The Sc_Al-Ca_Al associate in w-AlN (charge +1, spin 1, about Cs symmetry, nucleus: Al with 4 N at 1.85 to 1.94 Å, 1.94 Å from the atom with the most spin, mean of 2 alike) was studied in DFT-HSE06 (remark: the isotropic part lacks core polarization), where its ²⁷Al isotropic hyperfine coupling constant equals -10.9 MHz and its axial part b of the aluminum-27 hyperfine interaction (A∥ = A_iso + 2b) equals 0.48 MHz. Within DD-PBE0 on HSE06 geometries, the Zr_Al-Hf_Al associate in α-Al₂O₃ (No. 167) (charge -1, spin 1/2, about C1 symmetry, nucleus: Al with 6 O at 1.82 to 1.99 Å, 3.5 Å from the atom with the most spin) (remark: the isotropic part lacks core polarization) is found to have a ²⁷Al isotropic hyperfine coupling constant of 21.9 MHz and an axial part b of the aluminum-27 hyperfine interaction (A∥ = A_iso + 2b) of 0.41 MHz.